{"compound": "clean Rh(111) surface", "system": "Cl atom (bonded to Si) of intact adsorbed SiCl4, adsorbate coverage of 1.01 per nm²", "method": "r2SCAN on r2SCAN+rVV10 geometries", "remark": "at best metastable, as a reacted form is lower", "Bader charge on Cl in the ground state [e]": -0.72}
{"compound": "clean Co(0001) surface", "system": "Cl atom (in Cl2Si; bonded to Si, and to Co of the surface) of reacted SiHCl3 (split into Cl2Si (on Co), H (on Co) and Cl (on Co)), adsorbate coverage of 1.19 per nm²", "method": "r2SCAN on r2SCAN+rVV10 geometries", "remark": "other products may be lower", "Bader charge on Cl in the ground state [e]": -0.71, "Cl Bader charge (core-hole state, incl. hole charge) [e]": -0.09, "Bader electron gain ΔN of the adsorbate in response to core ionization (overestimates the transferred charge)": 0.72}